DFT results

orthorhombic tungsten diboride [Cmmm] | vdW-DF-C09 | electronic DOS in a window of about ±0.4 eV centered on the Fermi energy 0.445 states/eV per atom
trigonal CrSe2Ti [P-31m] | LDA (remark: doubtful) | electronic DOS in a window of about ±0.4 eV centered on the Fermi energy 0.858 states/eV per atom | spin polarization around the Fermi energy -0.79 % | maximum site-projected spin moment 2.735 μ_B